First-principles data

DFT-PBE predicts that lithium lanthanum ruthenium oxide (LiLaRu2O6) in P4/mmm (at 20 GPa) (remark: doubtful) has a spin polarization P close to the Fermi level of 5.56 % and a maximum spin magnetic moment on a single atom of 0.222 μ_B. SCAN predicts that CoAl3 intermetallic in Pm-3m (+2.4% uniaxial strain parallel to [111]) has a D(E) averaged from about 0.2 eV below to about 0.2 eV above EF of 0.348 states/eV per atom. DFT (LDA) predicts that hafnium zirconium titanium nitride (HfZrTiN3) in P3m1 (+2% strain along [0001], no Poisson relaxation) has a calculated band gap of 0.00 eV. DFT (LDA) gives hcp Y in P63/mmc (+1.5% uniaxial strain along [11-20], other dimensions held) a D(E) averaged from about 0.2 eV below to about 0.2 eV above EF of 1.900 states/eV per atom, a Fermi-surface average of vF of 2.636 10⁵ m/s, a strain energy Es of 1.643 meV atom⁻¹ and a σ (uniaxial, tension positive) of 1.149 GPa. PBE+U gives gallium vanadium oxide (Ga2V2O7) in Fd-3m a unit cell dimension a of 9.690 Å. rVV10 gives Ga2B2N3As in Pmm2 (at 3 GPa) an effective mass of electrons of 0.24 m_0. DFT (r2SCAN) predicts that magnesium gallium aluminum oxide (Mg3GaAlO6) in R3m (+0.5% uniaxial strain parallel to [0001]) has a volume per atom of 10.8 Å³/atom. DFT-PBEsol predicts that PbCdS2O6 in Pm has a harmonic mean of the directional hole effective masses of 1.596 m_0. PBE+D3(BJ) gives CaCdPI in Pmm2 (at 1 GPa) (remark: doubtful) a harmonic mean of the directional hole effective masses of 1.963 m_0. PBE+D3(BJ) predicts that ordered H2Mg0.5Zn0.5O2 in C2/m (+0.75% uniaxial strain parallel to [010]) (remark: without LO-TO splitting) has a maximum zone-center phonon frequency (no LO-TO splitting) of 3706 cm-1. DFT (r2SCAN) predicts that CMo3N3Ti in P3m1 (biaxially strained by -0.8% in the (0001) plane) has a volume per atom of 9.9 Å³/atom. DFT-PBEsol predicts that platinum indium arsenide (Pt2InAs) in Pmn21 has an enthalpy of formation of -0.39 eV atom⁻¹. DFT-PBEsol gives BaH2 in Fm-3m an enthalpy of formation of -0.49 eV atom⁻¹. Experiment gives BaH2 (distorted PbCl2 type, Pnma) a formation enthalpy of -40.9 kcal/mol. DFT-PBE gives GeSi5 in C2/m (-1.5% uniaxial strain parallel to [001]) a volume per atom of 20.7 Å³/atom. PET-OMat-S (machine-learned potential) predicts that Hg2SSe in P1 has a volume per atom of 28.9 Å³/atom. DFT-PBE gives HfNi2Sb in P63/mmc (+3% biaxial strain in the (11-20) plane, other dimensions held) a D(E) averaged from about 0.2 eV below to about 0.2 eV above EF of 0.707 states/eV per atom, a strain energy Es of 25.68 meV atom⁻¹ and an average of the two in-plane principal stresses (tension taken as positive) of 8.068 GPa. MACE-MPA-0 (machine-learned potential) predicts that CFe4Si3 in R3 has a volume per atom of 9.9 Å³/atom. DFT-PBEsol predicts that Al4BiP2Sb in Pmm2 (+2.4% strain along [010], no Poisson relaxation) has a mean nearest-neighbour distance of 2.502 Å, a minimum distance from Bi to its nearest neighbors of 2.681 Å and a longest center-to-vertex distance in the Bi coordination polyhedron of 2.700 Å. WC gives Cu3In intermetallic in Pm-3m a D(E) averaged from about 0.2 eV below to about 0.2 eV above EF of 0.297 states/eV per atom and a Fermi-surface average of vF of 11.48 10⁵ m/s. PET-OMAD-S (machine-learned potential) gives K6Cl5Br in Cmmm a lowest optical phonon frequency at Γ (imaginary shown as negative) of 42.77 cm-1. DFT-PBE predicts that orthorhombic MgSiN2 in Pna21 (-1% uniaxial strain along [100]) has a longest center-to-vertex distance in the Mg coordination polyhedron of 2.133 Å and a mean transverse strain ε_trans of 0.258 %. MACE-MPA-0 (machine-learned potential) gives AsPSrZn2 in P3m1 a single-crystal elastic constant C44 of 26.13 GPa, a VRH Poisson's ratio of 0.282, a longitudinal sound speed in the polycrystalline material of 4.628 km s⁻¹, a vt (polycrystal) of 2.548 km s⁻¹ and a θD^el of 301.8 K. r²SCAN+rVV10 predicts that magnesium cobalt oxide (MgCo2O4) in Pmmn (biaxially strained by -1.2% in the (100) plane) has a volume per atom of 9.2 Å³/atom. DFT (r2SCAN) predicts that K2NbO6Sb in Pmm2 (remark: doubtful) has a harmonic mean of the directional hole effective masses of 1.234 m_0.